Computed values

With rev-vdW-DF2, we obtain for an ordered monolayer of the phosphonic acid C12H27O3P (R-PO(OH)2 → RPO3H* + ½ H2, R = dodecyl) on Cu(100) (clean surface) (areal density 3.94 nm⁻², 1-molecule supercell) (remark: this kind of calculation missed its lab check; such tilts were far too large) a tilt of the tails from the surface normal of 48 degrees.